Simulation summary

Formula, System, Method, Remark, Result
an adlayer of Cp on Mo(321), 1.67 nm² cell, r²SCAN+rVV10//rev-vdW-DF2, not checked against measurements, "adsorbate formation energy averaged over the layer, 0.6 nm⁻², with chemical potentials set by CH4(g) and H2(g) 3.53 eV; adsorbate formation energy averaged over the layer, 1.2 nm⁻², with chemical potentials set by CH4(g) and H2(g) 3.72 eV; adsorbate formation energy averaged over the layer, 1.8 nm⁻², with chemical potentials set by CH4(g) and H2(g) 3.79 eV; adsorbate formation energy averaged over the layer, 2.4 nm⁻², with chemical potentials set by CH4(g) and H2(g) 3.85 eV; adsorbate formation energy averaged over the layer, 3.0 nm⁻², with chemical potentials set by CH4(g) and H2(g) 4.02 eV; adsorbate formation energy averaged over the layer, 3.6 nm⁻², with chemical potentials set by CH4(g) and H2(g) 4.33 eV"
layer of Cl(ads) on Si-terminated C49-TiSi2(021) (axis convention a < c < b), lateral cell area: 1.36 nm², r²SCAN+rVV10//rev-vdW-DF2, "not checked against measurements; the surface itself rearranges; at best metastable in rev-vdW-DF2; may be far too high, as forms that rebuild the surface were set aside", "ΔEf per adsorbate at 11.1 nm^-2 vs. Cl2(g), mean -2.06 eV"
overlayer of (CH3)3CN on the Si-terminated hexagonal MoSi2(10-11) surface, lateral cell area: 1.07 nm², rev-vdW-DF2, "not checked against measurements; the surface itself rearranges; a forced packing, past saturation", "average formation energy ΔE_form per adsorbed species at 4.7 adsorbates/nm², with gaseous CH4, NH3 and H2 as references 2.87 eV"